{"formula": "an extra La atom in organosilicate glass (SiCOH) with CH2 as a quarter of its bridges", "case": "charge +1, mean over cells", "xc": "r2SCAN+rVV10 on r2SCAN geometries", "remark": "not checked against measurements; the glass is a bond-switching model; a lower path may be missing; a saddle is unconfirmed", "energy barrier to migrate 10 Å from the most stable site [eV]": 2.70}
{"formula": "an extra Ca atom in hydrogenated amorphous carbon (a-C:H) with 36% H", "case": "charge +1, mean over cells", "xc": "r2SCAN meta-GGA", "remark": "not checked against measurements; the glass is a bond-switching model; charge or spin leaves the guest in some cells", "energy barrier to migrate 10 Å from the most stable site [eV]": 1.83}